Simulation summary

[r2SCAN+rVV10] Rb2PbBr4 in Pbam: per-atom electron population of the occupied Rb(4p) states = 6.0, centre of gravity of the occupied Rb 4p states with respect to the top of the valence band = -9.54 eV, per-atom electron population of the occupied Pb(6s) states = 2.0, centre of gravity of the occupied Pb 6s states with respect to the top of the valence band = -6.43 eV, per-atom electron population of the occupied Pb(6p) states = 1.4, per-atom electron population of the occupied Br(4p) states = 5.6